Simulation summary

Q: What does r2SCAN+rVV10 give for wurtzite AlN(0001) sandwiched between short-circuited Ru(0001) electrodes (8 cation planes thick, hcp Ru strained to fit the film, abrupt single-domain model, with 1/3 N added for each outermost cation at its top interface, polarized away from the top interface, at the interface that the polarization points away from) (remark: not checked against measurements)?
A: The areal density of contacts between nitrogen in the film and ruthenium in the electrode is 16.0 per nm², the shortest distance from a film nitrogen atom to an electrode ruthenium atom is 1.98 Å, the average N(film)–Ru(electrode) bond length is 2.05 Å, the areal density of contacts between aluminum in the film and ruthenium in the electrode is 12.0 per nm², the shortest distance from a film aluminum atom to an electrode ruthenium atom is 3.06 Å and the average Al(film)–Ru(electrode) bond length is 3.08 Å.